Calculated properties

With DFT-r2SCAN, we obtain for BaCaMoO6Sr (No. 216) a Ba 5p PDOS per atom integrated over occupied states of 5.9, a mean energy of the filled barium 5p states measured from the valence band edge of -10.74 eV, a Mo 4d PDOS per atom integrated over occupied states of 3.3, a mean energy of the filled molybdenum 4d states measured from the valence band edge of -4.05 eV, an O 2p PDOS per atom integrated over occupied states of 5.1 and a mean energy of the filled oxygen 2p states measured from the valence band edge of -1.83 eV. With DFT-r2SCAN, we obtain for NbO6TlW (No. 74) a W 5d PDOS per atom integrated over occupied states of 3.0, a mean energy of the filled tungsten 5d states measured from the valence band edge of -4.11 eV, an O 2p PDOS per atom integrated over occupied states of 4.8 and a mean energy of the filled oxygen 2p states measured from the valence band edge of -2.16 eV. With DFT-r2SCAN, we obtain for Co2PtZr5 (No. 140) a Zr 4d PDOS per atom integrated over occupied states of 3.1, an E_F-referenced center of mass of the occupied Zr 4d partial DOS of -2.03 eV, a Co 3d PDOS per atom integrated over occupied states of 7.9, an E_F-referenced center of mass of the occupied Co 3d partial DOS of -2.01 eV, a Pt 5d PDOS per atom integrated over occupied states of 8.8 and an E_F-referenced center of mass of the occupied Pt 5d partial DOS of -4.11 eV. With r2SCAN+rVV10, we obtain for Cr3MoSe8 (Pm) a Cr 3d PDOS per atom integrated over occupied states of 5.0, an E_F-referenced center of mass of the occupied Cr 3d partial DOS of -2.29 eV, a Mo 4d PDOS per atom integrated over occupied states of 5.2, an E_F-referenced center of mass of the occupied Mo 4d partial DOS of -2.93 eV, a Se 4p PDOS per atom integrated over occupied states of 4.3 and an E_F-referenced center of mass of the occupied Se 4p partial DOS of -3.20 eV. With DFT-r2SCAN, we obtain for ScMg2Ag (Cmcm) a Sc 3d PDOS per atom integrated over occupied states of 2.0, an E_F-referenced center of mass of the occupied Sc 3d partial DOS of -1.14 eV, an Ag 4d PDOS per atom integrated over occupied states of 9.8 and an E_F-referenced center of mass of the occupied Ag 4d partial DOS of -5.46 eV. With r2SCAN+rVV10, we obtain for C4H4N2O2 (No. 61) a C 2p PDOS per atom integrated over occupied states of 2.5, a mean energy of the filled carbon 2p states measured from the valence band edge of -5.09 eV, a H 1s PDOS per atom integrated over occupied states of 0.5, a mean energy of the filled hydrogen 1s states measured from the valence band edge of -5.71 eV, an O 2p PDOS per atom integrated over occupied states of 4.7 and a mean energy of the filled oxygen 2p states measured from the valence band edge of -3.36 eV. With DFT-r2SCAN, we obtain for C3Ge2N3Ti8 (No. 164) a C 2p PDOS per atom integrated over occupied states of 3.3, an E_F-referenced center of mass of the occupied C 2p partial DOS of -3.52 eV, a N 2p PDOS per atom integrated over occupied states of 4.2 and an E_F-referenced center of mass of the occupied N 2p partial DOS of -5.62 eV. Calculations on NiO6SbZn2 (No. 11) with r2SCAN+U yield a Zn 3d PDOS per atom integrated over occupied states of 9.9, a mean energy of the filled zinc 3d states measured from the valence band edge of -4.63 eV, a Ni 3d PDOS per atom integrated over occupied states of 8.0, a mean energy of the filled nickel 3d states measured from the valence band edge of -3.33 eV, a Sb 5s PDOS per atom integrated over occupied states of 0.7 and a mean energy of the filled antimony 5s states measured from the valence band edge of -8.57 eV. Calculations on LaY2ScBi4 (P2/m) with r2SCAN+rVV10 yield a Bi 6s PDOS per atom integrated over occupied states of 1.6, an E_F-referenced center of mass of the occupied Bi 6s partial DOS of -10.70 eV, a Bi 6p PDOS per atom integrated over occupied states of 3.9 and an E_F-referenced center of mass of the occupied Bi 6p partial DOS of -2.20 eV. Calculations on Al2CoCuIr2Ti2 (No. 115) with DFT-r2SCAN yield a Cu 3d PDOS per atom integrated over occupied states of 9.7, an E_F-referenced center of mass of the occupied Cu 3d partial DOS of -3.61 eV, an Al 3p PDOS per atom integrated over occupied states of 2.6 and an E_F-referenced center of mass of the occupied Al 3p partial DOS of -3.92 eV. With DFT-r2SCAN, we obtain for LaTcO4Cl (C2/m) an O 2p PDOS per atom integrated over occupied states of 4.7, a mean energy of the filled oxygen 2p states measured from the valence band edge of -4.44 eV, a Cl 3p PDOS per atom integrated over occupied states of 5.4 and a mean energy of the filled chlorine 3p states measured from the valence band edge of -2.47 eV. Calculations on Ca2LaPdSr (No. 123) with DFT-r2SCAN yield a La 5d PDOS per atom integrated over occupied states of 2.6, an E_F-referenced center of mass of the occupied La 5d partial DOS of -1.26 eV, a La 4f PDOS per atom integrated over occupied states of 0.1, an E_F-referenced center of mass of the occupied La 4f partial DOS of -2.21 eV, a Pd 4d PDOS per atom integrated over occupied states of 9.4 and an E_F-referenced center of mass of the occupied Pd 4d partial DOS of -3.60 eV. Calculations on NiO6PtSr2 (No. 14) with r2SCAN+U yield a Ni 3d PDOS per atom integrated over occupied states of 8.1, an E_F-referenced center of mass of the occupied Ni 3d partial DOS of -3.20 eV, a Pt 5d PDOS per atom integrated over occupied states of 7.1, an E_F-referenced center of mass of the occupied Pt 5d partial DOS of -5.27 eV, an O 2p PDOS per atom integrated over occupied states of 5.1 and an E_F-referenced center of mass of the occupied O 2p partial DOS of -2.63 eV. Calculations on Ca2Ge2K2O7 (No. 162) with DFT-r2SCAN yield a K 3p PDOS per atom integrated over occupied states of 6.0, a mean energy of the filled potassium 3p states measured from the valence band edge of -12.08 eV, a Ge 4s PDOS per atom integrated over occupied states of 0.5, a mean energy of the filled germanium 4s states measured from the valence band edge of -6.21 eV, a Ge 4p PDOS per atom integrated over occupied states of 1.0 and a mean energy of the filled germanium 4p states measured from the valence band edge of -3.15 eV. With DFT-r2SCAN, we obtain for Mg3Sc4Zr (No. 123) a Sc 3d PDOS per atom integrated over occupied states of 2.0, an E_F-referenced center of mass of the occupied Sc 3d partial DOS of -0.98 eV, a Zr 4d PDOS per atom integrated over occupied states of 3.3 and an E_F-referenced center of mass of the occupied Zr 4d partial DOS of -1.11 eV. With DFT-r2SCAN, we obtain for Al3PdY (No. 11) an Y 4d PDOS per atom integrated over occupied states of 2.2, an E_F-referenced center of mass of the occupied Y 4d partial DOS of -1.97 eV, a Pd 4d PDOS per atom integrated over occupied states of 9.3, an E_F-referenced center of mass of the occupied Pd 4d partial DOS of -4.34 eV, an Al 3p PDOS per atom integrated over occupied states of 2.2 and an E_F-referenced center of mass of the occupied Al 3p partial DOS of -3.25 eV.